{"compound": "the aqueous cleavage of the Si-C bond of Si(OH)2F-CH2SiH3 (a cluster model of SiC or SiCO) by acid hydrolysis with H3O⁺", "system": "3 further explicit waters, etchant at 1 mol/L, direct path with no adduct", "method": "ωB97M-V/SMD//B3LYP-D4", "remark": "this method missed its lab check; no saddle was found, so a constrained structure stands in for it; probably too high, as the hydronium must stay beside the bond", "Gibbs energy of the second transition state relative to the separated reactants (Si-O forms, Si-C breaks and H transfer, 25 °C) [kJ/mol]": 170.5}
{"compound": "orthorhombic KAu₄Sn₆", "space_group": "Fddd", "system": "r2SCAN-relaxed structure, a < b < c", "method": "LAK", "ballistic conductance per area (across the (111) plane) [×10¹⁵ S/m²]": 0.319}
{"compound": "Si(100)-(2×1), with one Cl on each dimer atom", "system": "Br atom (bonded to Si of the surface) of reacted HfBr4 (split into Br3ClHf (with Cl from the slab, with no bond to the surface) and Br (on Si)), coverage 0.85 per nm²", "method": "HSE06 ΔSCF on r2SCAN+rVV10 geometries", "remark": "not checked against measurements; other products may be lower", "core-level Br 3d5/2 binding-energy shift (relative to Br bonded to Hf in gaseous HfBr4) [eV]": -1.52}
{"compound": "4H-SiC", "space_group": "P6₃mc", "system": "(Mg_Si–Hᵢ) defect complex, 4H polytype, charge +1, spin 1, on the quasi-cubic site of Si, about Cs symmetry, nucleus: Si with 4 C at 1.87 to 1.89 Å, 1.87 Å from the atom with the most spin, mean of 2 alike", "method": "DD-PBE0 on HSE06 geometries", "net spin on the atom (in its Voronoi cell) [electrons]": 0.009}
{"compound": "H atom elimination from NH₂ upon gas-phase electron capture to leave the NH⁻ anion", "method": "CCSD(T)//ωB97X-D3(BJ)", "remark": "not checked against measurements", "thermochemical threshold energy at 0 K [eV]": 3.63}
{"compound": "Gd-substituted wurtzite Al₀.₇₅Sc₀.₂₅N (12.5% cation-site substitution)", "system": "cell and ions relaxed to zero stress, single Al₃₀Sc₁₂Gd₆N₄₈ SQS cell", "method": "r²SCAN", "remark": "the same calculation in r2SCAN+rVV10 missed its lab check", "optical permittivity perpendicular to c": 5.20, "optical permittivity along c": 5.41}
{"compound": "reaction Rh(acac)(CO)2* + O* → Rh(acac)(CO)* + CO2* on Rh(211)", "system": "acac: acetylacetonate", "method": "r2SCAN+rVV10//rev-vdW-DF2", "remark": "the same calculation in rev-vdW-DF2 missed its lab check; the path may rise further; only an estimate, as no saddle converged; the slab's lower magnetic state isn't used", "activation barrier from the separately adsorbed reactants [eV]": 1.99}
{"compound": "gas-phase dissociation ZrCpCl3⁻ → ZrCl3 + Cp⁻", "method": "ωB97M-V//ωB97X-D3(BJ)", "remark": "not checked against measurements", "dissociation energy at 0 K [eV]": 3.62}
{"compound": "CsCl-type AgCd", "method": "r2SCAN (VASP)", "remark": "not checked against measurements; the lattice has imaginary phonons at 295 K in one or more functionals", "Fermi surface area summed over both spins [Å⁻²]": 33.7, "mean Fermi velocity [×10⁵ m/s]": 16.0, "density of states at the Fermi level [states/(eV atom)]": 0.248}
{"compound": "Zr-substitutional Cr in freestanding ML 1T-ZrS₂", "method": "HSE", "most stable charge with Fermi level in mid gap [e]": -1, "highest stable charge [e]": 1, "lowest stable charge [e]": -1}
{"compound": "bimolecular gas-phase insertion step SiCl₂ + MoF₅ → Mo(SiCl₂F)F₄", "method": "ωB97X-D3(BJ)", "Mo-F distance (broken bond, in the product) [Å]": 3.45, "Mo-F Mayer bond order (broken bond, in the product)": 0.00, "Mo-Si distance (new bond in the product) [Å]": 2.50, "Mo-Si Mayer bond order (new bond in the product)": 0.95, "Si-F distance (new bond in the product) [Å]": 1.58, "Si-F Mayer bond order (new bond in the product)": 1.21}
{"compound": "Ti cluster with 4 atoms on Co(0001)", "system": "lowest-lying isomer found, unreacted with the support", "method": "RPBE", "remark": "the same calculation in r2SCAN+rVV10 missed its lab check; its magnetic state differs between methods", "binding energy per atom against isolated adatoms (positive if bound) [eV]": -0.01, "energy to detach one atom as an isolated adatom [eV]": -0.10, "energy per atom relative to the bulk metal [eV]": 0.03, "binding energy per atom against free atoms (positive if bound) [eV]": 4.78, "energy to split into adsorbed clusters of 2 and 2 atoms [eV]": 0.18}
{"compound": "gas-phase reaction Ir(C5Me5)(CO)2 + NH3 → Ir(NH2)(CO)2 + C5Me5H", "method": "CCSD(T)//PBE0-D3(BJ)", "remark": "not checked against measurements", "reaction enthalpy at 298 K [kJ/mol]": 167.8}
{"compound": "SiI₂OH adsorbed on the (110) facet of Mo₃Si with Si as the terminating layer", "method": "optB88-vdW//rev-vdW-DF2", "remark": "the same calculation in rev-vdW-DF2 missed its lab check", "formation energy (against H2O(g), SiH4(g), HI(g) and H2(g)) [eV]": -4.29}
{"compound": "amorphous In-Zn-O with In:Zn = 5:1", "system": "O atom (bonded to 3 In; 1.74 Å from the defect) at interstitial H (charge +1; as a hydroxyl; nearest metals In at 2.6 Å, In at 2.7 Å, In at 2.7 Å, In at 2.8 Å and In at 3.0 Å)", "method": "r²SCAN", "remark": "such values missed their lab check; a learned potential made the glass; the sign means little, as η is near 1", "quadrupole coupling C_Q of ¹⁷O [MHz]": 3.81, "field-gradient asymmetry η": 0.98}
{"compound": "non-crystalline La₂O₃", "system": "reaction La-O + HF → La-F + H-O of one molecule with one La-O bond, attack on the La of one LaO6 unit, at a 2.39 Å bond selected for a low-lying TS and product, leaving O shared by 3 La at 105° and 106° to that bond", "method": "r2SCAN+rVV10", "remark": "a learned potential made the glass; the molecule falls apart with no barrier; the attacked bond doesn't fully break", "computed gap of the cell at Γ (in the product) [eV]": 3.87}